formula & symmetry & theory & result & experiment \\
\hline
P3 Y1 Zn3 & P6_3/mmc, hexagonal & DFT (r2SCAN) & calculated minimum direct energy gap 1.49 eV & - \\
Ge1 Sb4 Se7 & P-3m1, trigonal & r2SCAN+rVV10 & calculated minimum direct energy gap 0.23 eV; calculated Eg (with SOC) 0.13 eV & - \\
B2 Ge1 O6 Sr1 & R-3, rhombohedral & DFT (r2SCAN) & calculated minimum direct energy gap 5.67 eV & - \\
calcium titanate (CaTiO3) & Cmcm, orthorhombic & DFT (r2SCAN) & calculated minimum direct energy gap 2.57 eV & CaTiO3 (orthorhombic perovskite, Pnma): smallest direct gap = 3.5 eV (Gamma-Gamma, approximate) \\